r2SCAN+rVV10 gives a Br atom (bonded to 2 Zn of the surface) of reacted HBr (split into Br (on Zn) and H (on O)) on clean amorphous InGaZnO4 surface (surface concentration Γ = 0.86 nm⁻²) (remark: one small patch, and a learned potential made the glass; other products may be lower) a closest Br–Zn contact distance to the surface of 2.44 Å, a d_max(Br–Zn_surf) of 2.53 Å and a height h above the top non-H atom of the adsorbate-free slab of 0.5 Å.